Computed values

ordered Cs0.25Rb0.75H (space group #221) by PBE+D3 → hole mass (harmonic mean over directions) 0.798 m_e, shear modulus (Hill average) 7.62 GPa, Young's modulus (Hill average) 18.28 GPa, highest zone-centre vibration of the computed cell 583.8 cm⁻¹, energy of mixing from RbH and CsH in the Fm-3m structure 9.629 meV/atom
Hf4C3N (space group #221), neutral N vacancy, supercell size: 32 atoms, reference: pure elements by r2SCAN meta-GGA → formation energy 4.4 eV
BiSbSTe2 (space group #160), substitutional Pb on the Sb site, 1 of 7 replaced by DFT-LDA → calculated widest gap near the Fermi level 0.207 eV, calculated gap between filled and empty levels 0.000 eV
Mg3In2SiO8 (space group #1), neutral O vacancy (site 6 of 8), supercell size: 28 atoms, reference: pure elements by GGA-PBEsol (remark: doubtful: it relaxed to a cell whose proportions differ from the given one's by over 8%) → formation energy 4.9 eV
Ga3Al2As3Sb2 (space group I-4m2), (100) surface, 4.2 Å film by SevenNet-0 (machine-learned potential) → surface energy 0.4 J/m²
GeSi3C3Sn (space group #8), neutral Ge vacancy, supercell size: 32 atoms, reference: pure elements by DFT-LDA (remark: doubtful: it includes the strain energy of another functional's geometry) → formation energy 2.1 eV
WMoN2 (space group P63/mmc), neutral N vacancy, 32-atom cell, from the pure elements by PET-MAD-S 1.6 (machine-learned potential) → formation energy 1.5 eV
CoCuSi2 (space group Pmc21), Pd substituting for Co, 1 in 8 by optB86b-vdW (remark: doubtful: it includes the strain energy of another functional's geometry) → substitution energy 0.4 eV
Zr2IrAuSn2 (space group #160), (11-20) slab, 11.3 Å thick layer by r2SCAN+D3(BJ)-ATM → work function 4.3 eV
AgAlSSe (space group #9) by GGA-PBEsol → lattice constant a 8.151 Å, lattice constant b 8.169 Å, lattice constant c 6.687 Å, density 4.575 g/cm³, mean distance to the nearest neighbour 2.356 Å, β of the conventional cell 126.7 °
IrNiGe2 (space group #31) by GGA-PBEsol (remark: doubtful: it includes the strain energy of another functional's geometry) → formation energy -0.4 eV per atom
wurtzite SiGe (space group P63mc), Al substituting for Si, 1 in 18 by GGA-PBE (remark: doubtful: it includes the strain energy of another functional's geometry) → substitution energy 0.3 eV